{"formula": "CoGaSn", "sg": "F-43m", "case": "interstitial Se", "xc": "r2SCAN", "remark": "with one Ga atom pushed out of its site, with the framework broken", "binding energy for single-Se insertion [eV]": -1.49}
{"formula": "IrGe", "sg": "Pnma", "case": "interstitial Se", "xc": "r2SCAN", "remark": "in a cell of 16 atoms", "binding energy for single-Se insertion [eV]": -2.43, "effective volume of one added selenium atom [Å^3]": 25.0}
{"formula": "SrZnO₂", "sg": "Pnma", "case": "interstitial Se", "xc": "r2SCAN", "binding energy for single-Se insertion [eV]": -2.56, "effective volume of one added selenium atom [Å^3]": 26.4, "difference in total cell magnetic moment (with minus without one interstitial Se atom) [μ_B]": 0.00}
{"formula": "Sc3SbTe2", "sg": "Immm", "case": "interstitial Se", "xc": "r2SCAN+rVV10", "binding energy for single-Se insertion [eV]": -0.98, "effective volume of one added selenium atom [Å^3]": 43.4, "difference in total cell magnetic moment (with minus without one interstitial Se atom) [μ_B]": 0.00}
{"formula": "TiV2C2", "sg": "Immm", "case": "interstitial Se", "xc": "r2SCAN", "binding energy for single-Se insertion [eV]": -0.98, "effective volume of one added selenium atom [Å^3]": 14.5, "difference in total cell magnetic moment (with minus without one interstitial Se atom) [μ_B]": 0.00}
{"formula": "L12 HfAl₃", "case": "interstitial Se", "xc": "r2SCAN", "remark": "sensitive to the k-mesh, with the framework broken", "binding energy for single-Se insertion [eV]": -3.93}